Computed values

Q: What does rev-vdW-DF2 give for hexagonal platinum molybdenum telluride (PtMoTe4) (space group P-6m2, #187) (ε_biax = +2% in the (0001) plane)?
A: The density of states N(E) averaged over approximately E_F ± 0.2 eV is 0.545 states/eV per atom and the mean in-plane stress σ_∥ (positive = tensile) is 1.748 GPa.